crystal, case, functional, remark, "cleavage work within the RhAl film or substrate, leaving its interfacial layer attached [J/m^2]"
coincidence interface of RhAl(110) with O-terminated α-quartz SiO2(0001), "periodic interface cell with 10:6 surface cells, 0° between the lattices, SiO2 strain 0.9% × -1.1%", DFT (r2SCAN), not checked against measurements; an idealized interface; a lower structure may exist; the partner has distorted; the bare oxygen-rich face may have a lower form, 3.95